{"compound": "LaCo2B2", "space_group": "No. 139", "system": "+1% uniaxial strain parallel to [001]", "method": "PBEsol+SOC", "mean density of states in a window of roughly ±0.2 eV centred on EF [states/eV per atom]": 0.436}
{"compound": "HfRh3", "space_group": "Pm-3m", "system": "-2.4% biaxial strain in the (001) plane", "method": "WC", "mean density of states in a window of roughly ±0.2 eV centred on EF [states/eV per atom]": 0.842, "mean carrier speed at the Fermi energy [10⁵ m/s]": 4.516}
{"compound": "omega-phase Ti", "system": "(0001) in-plane biaxial strain of -0.5%", "method": "GGA-PBE", "mean density of states in a window of roughly ±0.2 eV centred on EF [states/eV per atom]": 0.964, "mean carrier speed at the Fermi energy [10⁵ m/s]": 2.414}
{"compound": "NbTiMo2", "space_group": "No. 65", "system": "in the NbWMo2 lattice", "method": "revTPSS", "mean density of states in a window of roughly ±0.2 eV centred on EF [states/eV per atom]": 1.078, "mean carrier speed at the Fermi energy [10⁵ m/s]": 3.997}
{"compound": "4H-Ag", "system": "under 7.5 GPa pressure", "experimental value": "Ag (Fm-3m) at ambient pressure: plasma energy 9 eV, plasma energy 9.1 eV (Drude model parameter), plasma energy 9.1 eV (300 K, infrared Drude fit)", "method": "r²SCAN", "mean density of states in a window of roughly ±0.2 eV centred on EF [states/eV per atom]": 0.256, "mean carrier speed at the Fermi energy [10⁵ m/s]": 14.37, "polarization-averaged intraband plasma energy [eV]": 9.337, "in-plane Drude plasma frequency [eV]": 9.287, "intraband plasma frequency ωp (E ∥ c) [eV]": 9.435, "direction-averaged ρλ [10⁻¹⁶ Ω m²]": 8.370}
{"compound": "AlB2-type TiB2", "space_group": "No. 191", "system": "under 1.5 GPa pressure", "method": "GGA-PBEsol", "mean density of states in a window of roughly ±0.2 eV centred on EF [states/eV per atom]": 0.129, "polarization-averaged intraband plasma energy [eV]": 3.595, "in-plane Drude plasma frequency [eV]": 3.700, "intraband plasma frequency ωp (E ∥ c) [eV]": 3.373, "direction-averaged ρλ [10⁻¹⁶ Ω m²]": 22.95, "in-plane ρλ product [10⁻¹⁶ Ω m²]": 21.08}
{"compound": "AgSn3", "space_group": "P-3m1", "system": "on the lattice of AgIn3", "method": "GGA-PBEsol", "mean density of states in a window of roughly ±0.2 eV centred on EF [states/eV per atom]": 0.511, "polarization-averaged intraband plasma energy [eV]": 8.539, "in-plane Drude plasma frequency [eV]": 9.226, "intraband plasma frequency ωp (E ∥ c) [eV]": 6.965, "direction-averaged ρλ [10⁻¹⁶ Ω m²]": 8.050, "in-plane ρλ product [10⁻¹⁶ Ω m²]": 7.064}
{"compound": "Al3N2As", "space_group": "No. 119", "method": "GGA-PBEsol", "mean density of states in a window of roughly ±0.2 eV centred on EF [states/eV per atom]": 0.142}
{"compound": "Mo2AsP", "space_group": "No. 187", "method": "WC", "mean density of states in a window of roughly ±0.2 eV centred on EF [states/eV per atom]": 0.414, "mean carrier speed at the Fermi energy [10⁵ m/s]": 5.989}
{"compound": "kotulskite (PdTe)", "method": "WC", "mean density of states in a window of roughly ±0.2 eV centred on EF [states/eV per atom]": 0.500, "mean carrier speed at the Fermi energy [10⁵ m/s]": 5.885}
{"compound": "B19 TiPt", "space_group": "Pmma", "system": "on the lattice of MoPt", "method": "GGA-PBE", "mean density of states in a window of roughly ±0.2 eV centred on EF [states/eV per atom]": 0.982, "mean carrier speed at the Fermi energy [10⁵ m/s]": 3.317}
{"compound": "L12 LuPt3", "method": "GGA-PBEsol", "mean density of states in a window of roughly ±0.2 eV centred on EF [states/eV per atom]": 0.721, "polarization-averaged intraband plasma energy [eV]": 4.948, "direction-averaged ρλ [10⁻¹⁶ Ω m²]": 10.14}